First-principles data

formula & space group & case & theory & remark & result & experimental value \\
\hline
lanthanum gallium garnet & No. 230 & - & r²SCANh, of the electrons alone, at long wavelengths & - & refractive index anisotropy (Δn) 0.000; refractive index 1.954 & - \\
VSe & P63/mmc & - & DFT (r2SCAN) & - & bulk modulus K 84 GPa & - \\
calcium thorium phosphide (Ca2Th4P5) & No. 164 & - & r²SCAN, for the best-conducting or the mean polarisation & above a zero of ε1 at 1.64 eV that is too damped to count & lowest plasmon energy ħω_p (highest-conductivity or averaged polarization) 15.47 eV & - \\
tin telluride (Sn5Te6) & No. 166 & - & DFT (r2SCAN) & - & shear modulus of elasticity 10 GPa; E-modulus 28 GPa & - \\
Ra2Sr4Ge3N4 & No. 68 & - & DFT (r2SCAN) & - & atomic volume 26.5 Å3/atom & - \\
Hf-Ta-Re compound Hf2TaRe3 & No. 166 & - & DFT (r2SCAN) & - & shear modulus of elasticity 84 GPa; E-modulus 227 GPa & - \\
magnesium gallium telluride (MgGa2Te2) & No. 141 & - & r²SCAN+rVV10 & - & bulk modulus K 43 GPa & - \\
Ir2Pt3P10 & Pc & - & DFT (r2SCAN) & - & ΔEf -0.80 eV per atom & - \\
potassium praseodymium cadmium sulfide (KPrCd2S4) & No. 164 & - & the Wannier-Mott model (on r²SCAN's masses and permittivity) & by the Wannier-Mott model; 4f levels left out & calculated excitonic binding energy entering the optical bandgap 0.09 eV & - \\
barium gold oxide (BaAu2O2) & No. 141 & - & DFT (r2SCAN) & - & ΔEf -1.27 eV per atom & - \\
hafnium titanate & No. 2 & - & DFT (r2SCAN) & - & D_calc 7.40 g/cm^3; formation energy with respect to competing phases 16 meV atom⁻¹; cohesive energy (E_coh) 7.28 eV per atom & HfTiO4 (Pbcn): density = 7.21 g/cm³ \\
aluminum vanadate & No. 12 & - & DD-RSH-CAM & - & calculated VBM–CBM gap 5.07 eV & - \\
lithium chromium oxide (Li2CrO3) & No. 70 & - & r²SCAN+U & - & shear modulus of elasticity 87 GPa; E-modulus 214 GPa & - \\
vanadium monoxide & No. 59 & temperature: 300 & Boltzmann equation in the hybrid HSE06 & without scattering by spins & average lattice thermal conductivity at 300 K from the Boltzmann transport equation (HSE06) 54.99 W/m-K; lattice thermal conductivity along the least conductive direction at 300 K (BTE, HSE06) 46.56 W/m-K; anisotropy factor κ_lat(max)/κ_lat(min) at T = 300 K from the BTE with the HSE06 hybrid functional 1.40 & - \\
Sr2SiSb4 & I-42d & - & DFT (r2SCAN) & - & shear modulus of elasticity 10 GPa; E-modulus 27 GPa & - \\
Er7In9O24 & R-3 & - & DFT (r2SCAN) & - & ΔEf -2.75 eV per atom & - \\